{"formula": "entrance-channel complex of the gas-phase Si(OCH3)4 + AlH3 → SiH(OCH3)3 + AlH2(CH3O) exchange reaction", "case": "in the singlet electronic state", "xc": "PW6B95-D3(BJ)//ωB97X-D3(BJ)", "remark": "not checked against measurements", "enthalpy relative to the separated reactants at 298 K [kJ mol⁻¹]": -97.5}
{"formula": "the reactant complex of the gas-phase insertion MoO2Cl2 + SiCl2 → MoO2(SiCl3)Cl", "case": "singlet", "xc": "ωB97M-V//ωB97X-D3(BJ)", "remark": "not checked against measurements", "enthalpy relative to the separated reactants at 298 K [kJ mol⁻¹]": -35.0}
{"formula": "intermediate of the gas-phase reaction Al(CH3CH(CH3)O)(CH3)2 + HOSiH2OSiH2OH → Al(OSiH2OSiH2OH)(CH3CH(CH3)O)(CH3) + CH4", "case": "singlet, whose only reacting bonds are the old H-O and the new Al-O and the new H-C; path: direct proton transfer from the second OH; second reactant: a molecular model of a pair of neighbouring silanols; surface modeled: silica", "xc": "PBE0-D3(BJ)//ωB97X-D3(BJ)", "remark": "not checked against measurements", "enthalpy relative to the separated reactants at 298 K [kJ mol⁻¹]": -231.7}
{"formula": "an intermediate of the gas-phase ligand exchange Mo(N(CH3)2)4 + Al(CH3)2Cl → Mo(N(CH3)2)3Cl + Al(N(CH3)2)(CH3)2", "case": "singlet, with both the old and the new bonds", "xc": "ωB97M-V//ωB97X-D3(BJ)", "remark": "not checked against measurements", "enthalpy relative to the separated reactants at 298 K [kJ mol⁻¹]": -131.5}
{"formula": "intermediate in the gas-phase exchange of ligands between TiBr4 and Al(CH3)3 to give Ti(CH3)Br3 and Al(CH3)2Br", "case": "in the singlet state, with the new bonds and those yet to be cleaved", "xc": "PBE0-D3(BJ)//ωB97X-D3(BJ)", "remark": "not checked against measurements", "enthalpy relative to the separated reactants at 298 K [kJ mol⁻¹]": -35.1}
{"formula": "reactant complex of the gas-phase ligand exchange CoCp2 + AlCl3 → CoCpCl + AlCpCl2", "case": "doublet state", "xc": "PBE0-D3(BJ)//ωB97X-D3(BJ)", "remark": "not checked against measurements", "enthalpy relative to the separated reactants at 298 K [kJ mol⁻¹]": -91.2}
{"formula": "entrance-channel complex of the gas-phase WOF4 + Al(CH3)3 → WO(CH3)F3 + Al(CH3)2F exchange reaction", "case": "in the singlet electronic state", "xc": "PW6B95-D3(BJ)//ωB97X-D3(BJ)", "remark": "not checked against measurements", "enthalpy relative to the separated reactants at 298 K [kJ mol⁻¹]": -25.1}
{"formula": "pre-reaction complex of the gas-phase oxidative addition RhCl(CO)2 + CH4 → RhH(CH3)Cl(CO)2", "case": "in the singlet electronic state", "xc": "PBE0-D3(BJ)//ωB97X-D3(BJ)", "remark": "not checked against measurements", "enthalpy relative to the separated reactants at 298 K [kJ mol⁻¹]": -39.4}
{"formula": "reactant complex (RC) for WF6 + (CH3)2NNH2 → W(CH3N(CH3)NH)F5 + HF (protolysis, gas phase)", "case": "in the singlet electronic state", "xc": "PBE0-D3(BJ)//ωB97X-D3(BJ)", "remark": "not checked against measurements", "enthalpy relative to the separated reactants at 298 K [kJ mol⁻¹]": -41.9}
{"formula": "reactant complex of the gas-phase reaction MoO2Br2 + Si(OH)(CH3)(OSiH3)2 → MoO2(OSi(CH3)(OSiH3)2)Br + HBr", "case": "singlet; second reactant: a molecular model of a silanol beside a methyl; surface modeled: a low-k organosilicate", "xc": "r²SCAN-D4//ωB97X-D3(BJ)", "remark": "not checked against measurements", "enthalpy relative to the separated reactants at 298 K [kJ mol⁻¹]": -40.7}
{"formula": "reactant complex of the gas-phase ligand exchange Ru(Me-amd)2(CO)2 + BH3 → RuH(Me-amd)(CO)2 + BH2N(C(CH3)(NCH3))(CH3)", "case": "singlet; Me-amd: N,N'-dimethylacetamidinate", "xc": "r²SCAN-D4//ωB97X-D3(BJ)", "remark": "not checked against measurements", "enthalpy relative to the separated reactants at 298 K [kJ mol⁻¹]": -122.8}
{"formula": "product complex of the gas-phase ligand exchange NiCp2 + AlCl3 → NiCpCl + AlCpCl2", "case": "spin multiplicity 3", "xc": "ωB97M-V//ωB97X-D3(BJ)", "remark": "not checked against measurements", "enthalpy relative to the separated reactants at 298 K [kJ mol⁻¹]": -64.9}
{"formula": "intermediate in the gas-phase exchange of ligands between Rh(CH2CHCH2)(CO)2 and SiH2Cl2 to give RhCl(CO)2 and SiH2ClCH2CHCH2", "case": "on the singlet surface, with no reacting bonds present except the existing Rh–C and the new Rh–Cl", "xc": "r²SCAN-D4//ωB97X-D3(BJ)", "remark": "not checked against measurements", "enthalpy relative to the separated reactants at 298 K [kJ mol⁻¹]": 15.2}
{"formula": "product complex of the gas-phase silylation Ir(Me-amd)(CO)2 + SiH4 → Ir(SiH3)(CO)2 + HMe-amd", "case": "singlet; HMe-amd: N,N'-dimethylacetamidine, Me-amd: N,N'-dimethylacetamidinate", "xc": "PW6B95-D3(BJ)//ωB97X-D3(BJ)", "remark": "not checked against measurements", "enthalpy relative to the separated reactants at 298 K [kJ mol⁻¹]": -58.2}
{"formula": "reactant complex (RC) for TiCl4 + HN(CH3)2 → Ti(N(CH3)2)Cl3 + HCl (protolysis, gas phase)", "case": "in the singlet electronic state", "xc": "r²SCAN-D4//ωB97X-D3(BJ)", "remark": "not checked against measurements", "enthalpy relative to the separated reactants at 298 K [kJ mol⁻¹]": -77.1}
{"formula": "product complex of the gas-phase reaction HfCpCl3 + SiH(OSiH3)3 → Hf(Si(OSiH3)3)Cl3 + CpH", "case": "singlet; second reactant: a molecular model of a hydride; surface modeled: silica", "xc": "PBE0-D3(BJ)//ωB97X-D3(BJ)", "remark": "not checked against measurements", "enthalpy relative to the separated reactants at 298 K [kJ mol⁻¹]": 173.8}